DFT results

Within vdW-DF2, Ni9ZnSb2 in P4/mmm is found to have an E_form of 0.05 eV per atom. MnCu2B4 in Immm was studied in DFT-PBEsol, where its E_form equals 0.05 eV per atom. Sc2InTe in R-3m, No. 166 was studied in DFT-PBEsol, where its E_form equals -0.74 eV per atom. CrMnAs2 in Pmn21 was studied in MACE-MPA-0 (machine-learned potential), where its E_form equals -0.25 eV per atom. Within PET-OMat-S (machine-learned potential), Ti3Zr3VBi2 in P-62m, No. 189 is found to have an E_form of -0.22 eV per atom. Within DFT-r2SCAN, Sc3Hf2TiIr6 in Cmmm is found to have an E_form of -1.04 eV per atom. TaSn3S6Se2 in Pm, No. 6 was studied in rev-vdW-DF2, where its E_form equals -0.60 eV per atom. Within DFT-PBEsol, Hg2Zn5O7 in I-4m2 is found to have an E_form of -1.09 eV per atom. ordered Hg0.25Zn0.75S in R3m, No. 160 was studied in DFT-HSE06 (remark: doubtful: it includes the strain energy of another functional's geometry), where its E_form equals -0.73 eV per atom. Cu2ZnGeTe4 in Ama2, No. 40 was studied in BLYP (remark: doubtful: it includes the strain energy of another functional's geometry), where its E_form equals -0.09 eV per atom. In2Si2O7 in C2/m was studied in DFT-PBEsol, where its E_form equals -2.35 eV per atom. Within DFT-PBEsol, B2AsBi in R3m, No. 160 is found to have an E_form of 0.51 eV per atom.